| compound | symmetry | system | functional | remark | result | experimental value |
|---|---|---|---|---|---|---|
| V$_3$Cr$_5$ | Im-3m | neutral vanadium-site vacancy ($\mathrm{v_{V}}$), 32-atom cell, Cr-rich | DFT-PBEsol | - | formation energy 3.9 eV | - |
| MgCu2SnTe4 | P-42m | - | r2SCAN+D3(BJ) | doubtful: the average over energy may be far from the value at the Fermi level itself, and can even change the other way | density of electronic states g(E) within roughly 0.4 eV on either side of the Fermi level 0.190 states/eV per atom | - |
| galena (lead sulfide) | - | substitutional Ir impurity at the Pb site (IrPb), 3.7% Ir | hybrid DFT (HSE06) | doubtful: the step to a band edge, which was taken from another method's bands, may not hold here | theoretical maximum gap around the Fermi energy 1.054 eV | undoped PbS (cubic, Fm-3m): band gap 0.41 eV (298 K) |
| Fr$_2$CuF$_6$ | Fm-3m | substitutional Cl impurity at the F site (ClF), 1 in 24 | rVV10+U | doubtful: the cells may differ in a second way, such as a distortion that only some of them made, so their differences needn't come from the stated change | density of electronic states g(E) within roughly 0.4 eV on either side of the Fermi level 0.566 states/eV per atom | - |